{"compound": "gaseous W(CO)4(NCMe)⁻", "system": "doublet, anion of: (acetonitrile)tetracarbonyltungsten", "method": "ωB97X-D3(BJ)", "Hirshfeld group spin density on acetonitrile (MeCN)": 0.26}